DFT results

Crystal  Case  Theory  Remark  Core-level Ti 2p3/2 binding-energy shift (relative to the substrate's own line) [eV]  Initial-state part of the Ti 2p3/2 shift (relative to the substrate's own line) [eV]  Final-state (screening) part of the Ti 2p3/2 shift (relative to the substrate's own line) [eV]
bare C54-TiSi2(001)  surface Ti atom (bonded to H and 7 Si, and to C and Al of the adsorbate; 0.1 Å above the adsorbate-free surface's top heavy atom) beside intact adsorbed AlMe3, coverage 0.64 per nm²  r2SCAN ΔSCF on r2SCAN+rVV10 geometries  its lab check passed, but had no case like this; the thin slab distorts; the surface is metastable, as it has a lower form; a bond of the surface opens  0.56  0.87  -0.31
TiN(100) (clean surface)  surface Ti atom (bonded to 5 N, and to N of the adsorbate; 0.1 Å below the adsorbate-free surface's top heavy atom; one of 2 alike) beside the adsorbed product of the step Hf(NMe2)4 → Hf(NMe2)3* + NMe2*, coverage 0.86 per nm²  r2SCAN ΔSCF on r2SCAN+rVV10 geometries  its lab check passed, but had no case like this; the program warned about the relaxation's electronic state; the product may have lower forms  -0.04  -0.04  0.00